Simulation summary

r²SCAN+rVV10 run on Ru(0001) (clean surface), HfCl4 adsorbed on a full inhibitor layer of ethanethiol (bound by EtSH → C2H5S* + ½ H2; 6.3 per nm²), 1.57 nm² cell finished: shortest distance from the molecule's Hf to an inhibitor's H = 3.04 angstrom, height of the precursor Hf atom above the topmost heavy atom of the undisturbed layer = 3.2 angstrom, total Bader charge of the adsorbed molecule = -0.04 e
r²SCAN+rVV10 run on amorphous SiO2 surface bearing 4.1 OH groups per nm², tetraisopropoxohafnium adsorbed on a full inhibitor layer of (dimethylamino)trimethylsilane (bound by SiMe3(NMe2) + H* → SiC3H9* + C2H7N; 2.8 per nm²), 1.45 nm² cell (remark: one patch of a glass that a learned potential made; the slab has a lower form) finished: shortest distance from the molecule's Hf to an inhibitor's H = 3.04 angstrom, height of the precursor Hf atom above the topmost heavy atom of the undisturbed layer = 2.6 angstrom, total Bader charge of the adsorbed molecule = 0.00 e
r²SCAN+rVV10 run on Mo(110) (clean surface), HfCl4 adsorbed on a full inhibitor layer of butylphosphonic acid (bound by BuPO3H2 → PC4H10O3* + ½ H2; 5.9 per nm²), less one molecule per cell,, 1.54 nm² cell (remark: the reference layer relaxed to a lower form) finished: shortest distance from the molecule's Hf to an inhibitor's H = 3.14 angstrom, height of the precursor Hf atom above the topmost heavy atom of the undisturbed layer = 2.6 angstrom, total Bader charge of the adsorbed molecule = -0.10 e
r²SCAN+rVV10 run on W(110) (clean surface), HfCl4 adsorbed on a full inhibitor layer of butylamine (bound by BuNH2 → C4H10N* + ½ H2; 6.1 per nm²), 1.48 nm² cell finished: shortest distance from the molecule's Hf to an inhibitor's H = 2.76 angstrom, height of the precursor Hf atom above the topmost heavy atom of the undisturbed layer = 3.3 angstrom, total Bader charge of the adsorbed molecule = -0.05 e
r²SCAN+rVV10 run on Co(0001) (clean surface), HfCl4 adsorbed on a full inhibitor layer of butanethiol (bound by BuSH → C4H9S* + ½ H2; 6.1 per nm²), 1.47 nm² cell finished: shortest distance from the molecule's Hf to an inhibitor's H = 2.89 angstrom, height of the precursor Hf atom above the topmost heavy atom of the undisturbed layer = 3.6 angstrom, total Bader charge of the adsorbed molecule = -0.01 e
r²SCAN+rVV10 run on Pt(111) (clean surface), HfCl4 adsorbed on a full inhibitor layer of (dimethylamino)trimethylsilane (bound by SiMe3(NMe2) → SiC5H14N* + ½ H2; 1.8 per nm²), 1.67 nm² cell (remark: it binds more strongly between the inhibitors) finished: shortest distance from the molecule's Hf to an inhibitor's H = 2.82 angstrom, height of the precursor Hf atom above the topmost heavy atom of the undisturbed layer = 1.0 angstrom, total Bader charge of the adsorbed molecule = -0.02 e